According to PBE+D3(BJ), a (11-20) slab of In2NAs in P3m1 (film thickness 3.9 Å) has an IP of 5.08 eV.
At the MACE-MPA-0 (machine-learned potential) level, neutral V_Sn in ordered Sn0.125Si0.875 in R3 (32-atom host supercell, Si-rich regime) shows a defect formation energy of 2.89 eV.
According to HSE06, a two-dimensional crystal of Bi2Sb2SeTe5 has an IP of 5.40 eV.
According to PBEsol, a (001) slab of NiSi in Pmmn (film thickness 9.4 Å) has a mean nearest-neighbor separation of 2.335 Å, a slab thickness between the outermost nuclei of 7.860 Å and a shortest interatomic distance d_min of 2.335 Å.
At the PBEsol level, a (11-20) slab of AlGaO3 in R3c (film thickness 4.9 Å) shows a γ_surf of 1.73 J/m².
At the SevenNet-l3i5 (machine-learned potential) level, a (11-20) slab of ZrHfCN in R3m (film thickness 9.7 Å) shows a γ_surf of 2.64 J/m².
According to PBE, Pt_Cu in Cu2LaSi2 in I4/mmm (1-in-10 replacement) has a cell length a of 4.174 Å, a lattice parameter c of 9.972 Å, a doped-site bond distance d_avg, averaged over the 4 nearest neighbours of 2.456 Å and a per-atom volume change ΔV/V0 of 0.835 %.
According to LAK, Mg_Mn in Heusler SnMnNi2 (doped with 25% magnesium) has an average DOS within approximately ±0.4 eV of the Fermi level of 0.527 states/eV per atom, a degree of spin polarisation around EF of -34.26 %, a net spin magnetic moment per cell of 13.59 μ_B and a maximum local spin moment of 3.866 μ_B.
According to LDA, neutral V_Al (site 2 of 2) in Al4C3 in C2/m (biaxial ε∥ = +1.2% on (11-20), 28 atoms/cell) has a calculated max. energy gap near EF of 1.802 eV and a calculated highest occupied to lowest unoccupied eigenvalue gap of 0.000 eV. Measurements on undoped Al4C3 (R-3m) find a band gap of 3.0 eV (approximate value).
According to r2SCAN, Al2Ga2In2Sb5As in Pm has a formation energy from the elements of -0.25 eV atom⁻¹.
According to PBE+SOC, a sheet of WSSe in P3m1 (1 layer) (remark: doubtful) has an IP of 5.57 eV.
At the optB88-vdW level, a (100) slab of AlIn2As3 in I-4m2 (film thickness 4.2 Å) shows a CBM depth below vacuum of 3.58 eV.
At the RPBE level, the (0001) surface of hcp Ru in P63/mmc (10.7 Å film) shows an average DOS within approximately ±0.2 eV of the Fermi level of 1.222 states/eV per atom.
According to PBEsol, Sr_Rb in NiRbCsF6 in F-43m (1-in-4 replacement) has a cell length a of 8.534 Å, a doped-site bond distance d_avg, averaged over the 12 nearest neighbours of 2.779 Å and a per-atom volume change ΔV/V0 of -4.447 %.
According to PBEsol, a (100) slab of ordered Hf0.8Ti0.2C in C2/m (film thickness 18.6 Å) has an average DOS within approximately ±0.2 eV of the Fermi level of 0.300 states/eV per atom.
According to PBEsol, TiHf2NbC4 in C2/m has a wavenumber of the lowest-lying optical phonon at the Brillouin zone centre (negative if imaginary) of 157.1 cm⁻¹.
According to PBEsol, neutral V_Sb (5-fold site) in Pd2LaSb2 in P4/nmm (30-atom supercell) has an average DOS within approximately ±0.4 eV of the Fermi level of 0.499 states/eV per atom.
At the HSE06@PBE level, TaAlO4 in C2/m shows a calculated min. direct gap of 6.325 eV.
At the PBE level, Cs4BiNbBr12 in R-3m shows a cell length a of 8.102 Å, a lattice parameter c of 39.57 Å, a volumetric mass density of 3.969 g/cc, a mean nearest-neighbor separation of 2.935 Å and a mean nearest-neighbour (NN) separation for bromine of 2.719 Å.
According to LDA, the (11-20) surface of Cd5S3Se2 in R3m (8.4 Å film) (remark: doubtful: it includes the strain energy of another functional's geometry) has a γ_surf of 0.46 J/m².
According to PBEsol, ordered Ti0.4Zr0.6N in Immm has an average DOS within approximately ±0.4 eV of the Fermi level of 0.366 states/eV per atom.
According to PBE, a (001) slab of α-cristobalite GeO2 in P41212 (film thickness 7.3 Å) has a γ_surf of 1.41 J/m².
At the WC level, P substituting for Si (site 4 of 5) in CGeSi14 in P-42m (1 in 28) (remark: doubtful: it includes the strain energy of another functional's geometry) shows an energy of substitution of 0.14 eV.
At the r2SCAN level, Mo3WS4Te4 in Pm (remark: doubtful: it includes the strain energy of another functional's geometry) shows a formation energy from the elements of -0.45 eV atom⁻¹.